| Formula | Symmetry | System | Theory | Remark | Result |
|---|---|---|---|---|---|
| TiTaCN | #160 | - | rev-vdW-DF2 | - | density of states within about 0.2 eV of the Fermi level 0.342 states/eV per atom; mean Fermi velocity 6.468 10⁵ m/s; Drude plasma energy (mean over directions) 6.612 eV; Drude plasma energy (in the basal plane) 7.259 eV; Drude plasma energy (along c) 5.077 eV; resistivity times mean free path, ρλ (mean over directions) 8.413 10⁻¹⁶ Ω m² |
| Y-Ni-Cu-Zn compound YNiCuZn | #160 | - | r²SCAN | - | density of states within about 0.2 eV of the Fermi level 0.543 states/eV per atom; mean Fermi velocity 5.488 10⁵ m/s |
| Nb2TaS2Se4 | #156 | at the lattice parameters of TaPt2S2Se4 | rev-vdW-DF2 | - | density of states within about 0.2 eV of the Fermi level 0.781 states/eV per atom |
| ZrMo3CN3 | P3m1 | - | r²SCAN | - | density of states within about 0.2 eV of the Fermi level 0.368 states/eV per atom |
| WB2 (tungsten boride) | #166 | - | rSCAN | - | density of states within about 0.2 eV of the Fermi level 0.287 states/eV per atom |
| CaPt6B2 (calcium platinum boride) | #191 | - | HSE12s | - | density of states within about 0.2 eV of the Fermi level 0.224 states/eV per atom |
| TiHf3C2Ge2 | #156 | - | rev-vdW-DF2 | doubtful | density of states within about 0.2 eV of the Fermi level 0.361 states/eV per atom |
| VRuCoSi3 (vanadium ruthenium cobalt silicide) | #160 | - | AM05 | - | density of states within about 0.2 eV of the Fermi level 0.669 states/eV per atom |
| MgPb2Sn2S5 (magnesium lead tin sulfide) | #160 | - | optB86b-vdW | - | density of states within about 0.2 eV of the Fermi level 0.020 states/eV per atom |
| Cu2Ge (copper germanide) | #189 | - | GGA-PBEsol | - | density of states within about 0.2 eV of the Fermi level 0.295 states/eV per atom |
| Ru-Pt compound Ru2Pt | #139 | - | HSE | - | density of states within about 0.2 eV of the Fermi level 0.668 states/eV per atom; mean Fermi velocity 6.881 10⁵ m/s |
| Ba2TaSnO6 | P4/mmm | - | r²SCAN | - | density of states within about 0.2 eV of the Fermi level 0.099 states/eV per atom |
| Zr-V-Ru compound ZrVRu2 | #123 | - | r²SCAN+SOC | - | density of states within about 0.2 eV of the Fermi level 1.161 states/eV per atom; mean Fermi velocity 2.363 10⁵ m/s |
| ReWS3Te | #156 | - | rMS-RPBEl | - | density of states within about 0.2 eV of the Fermi level 0.377 states/eV per atom |
| Ti-Ta-Mn-Ni compound TiTaMnNi | #216 | at the lattice parameters of TiTaMnIr | r²SCAN | - | density of states within about 0.2 eV of the Fermi level 0.817 states/eV per atom; mean Fermi velocity 2.394 10⁵ m/s; spin polarisation near the Fermi level -23.95 %; largest spin moment on one atom 0.766 μB |
| La2PdCuGe2 (lanthanum palladium copper germanide) | #187 | uniaxially strained by +2.4% along [1-100] | WC | - | density of states within about 0.2 eV of the Fermi level 0.654 states/eV per atom |
| CuZrGe (copper zirconium germanide) | #139 | - | r²SCAN | - | density of states within about 0.2 eV of the Fermi level 0.286 states/eV per atom; resistivity times mean free path, ρλ (mean over directions) 18.77 10⁻¹⁶ Ω m²; resistivity times mean free path, ρλ (in the basal plane) 17.29 10⁻¹⁶ Ω m² |
| VTiSi (vanadium titanium silicide) | #129 | - | WC | - | density of states within about 0.2 eV of the Fermi level 0.767 states/eV per atom |
| Pd4SiGe3 | #25 | - | DFT-LDA | doubtful | density of states within about 0.2 eV of the Fermi level 0.720 states/eV per atom |
| V-Ni-Al compound VNi2Al3 | #123 | - | HSE03+SOC | - | density of states within about 0.2 eV of the Fermi level 0.333 states/eV per atom |
| Zr2NbTiSi4 | Pm | - | GGA-PBEsol | - | density of states within about 0.2 eV of the Fermi level 0.436 states/eV per atom; shear modulus (Hill average) 101.7 GPa; Young's modulus (Hill average) 252.3 GPa; Poisson's ratio (Hill average) 0.241; longitudinal speed of sound in a polycrystal 7.271 km/s; transverse speed of sound in a polycrystal 4.249 km/s |
| Y2SbO2 | #139 | - | DFT-LDA | - | density of states within about 0.2 eV of the Fermi level 0.129 states/eV per atom |
| Ti-Ir-Au-Cu compound TiIrAuCu | #47 | at the lattice parameters of TiIrRhCu | HSE | - | density of states within about 0.2 eV of the Fermi level 0.457 states/eV per atom; mean Fermi velocity 4.416 10⁵ m/s |
| TiWP2 (titanium tungsten phosphide) | #164 | - | MS2 | - | density of states within about 0.2 eV of the Fermi level 0.389 states/eV per atom; mean Fermi velocity 3.305 10⁵ m/s |